{"compound": "gas-phase reaction AsH2(OiPr) → AsH + iPrOH", "method": "PBE0-D3(BJ)", "size of the imaginary frequency along the reaction coordinate at the transition state [cm⁻¹]": 1509, "d(As-H) of the breaking bond in the transition state [Å]": 1.654, "d(As-O) of the breaking bond in the transition state [Å]": 2.024, "d(O-H) of the forming bond in the transition state [Å]": 1.276}